We ran r²SCAN with HSE06's shift on a-Zr–Si–Hf–Ti–O (12 at.% Zr, 11.7 at.% Si, 7.7 at.% Hf, 2 at.% Ti and 66.7 at.% O) (remark: a learned potential made the glass) and found that its computed Tauc gap is 4.52 eV and its refractive index at 633 nm is 1.906.
When a-Hf–Si–Ta–O (28.1 at.% Hf, 3.3 at.% Si, 1.7 at.% Ta and 66.9 at.% O) is calculated with r²SCAN with HSE06's shift (remark: a learned potential made the glass), the computed Tauc gap is 5.33 eV and the refractive index at 633 nm is 2.079.
When a-Zr–Si–Ta–O (25.6 at.% Zr, 3.9 at.% Si, 3.3 at.% Ta and 67.2 at.% O) is calculated with r²SCAN with HSE06's shift (remark: a learned potential made the glass), the computed Tauc gap is 4.98 eV and the refractive index at 633 nm is 2.126.
When a-GeSbTeSe (atomic ratio Ge:Sb:Te:Se = 22:10:29:39) is calculated with r²SCAN with HSE06's shift (remark: a learned potential made the glass; this method failed a lab check: Tauc gap, between like materials), the computed Tauc gap is 1.02 eV.
When a-GeTeSe (atomic ratio Ge:Te:Se = 15:78:7) is calculated with r²SCAN with HSE06's shift (remark: a learned potential made the glass; this method failed a lab check: Tauc gap, between like materials), the computed Tauc gap is 0.701 eV.
We ran r²SCAN with HSE06's shift on a-GeSeS (atomic ratio Ge:Se:S = 49:11:40) (remark: a learned potential made the glass; this method failed a lab check: Tauc gap, between like materials) and found that its computed Tauc gap is 0.892 eV.
We ran r²SCAN with HSE06's shift on a-Bi–Hf–Ti–Te–O (21.4 at.% Bi, 6.6 at.% Hf, 1.8 at.% Ti, 7 at.% Te and 63.1 at.% O) (remark: a learned potential made the glass) and found that its computed Tauc gap is 3.39 eV and its refractive index at 633 nm is 2.294.
We ran r²SCAN with HSE06's shift on a-Al–Mg–O (34.7 at.% Al, 6.6 at.% Mg and 58.7 at.% O) (remark: a learned potential made the glass) and found that its computed Tauc gap is 5.23 eV and its refractive index at 633 nm is 1.669.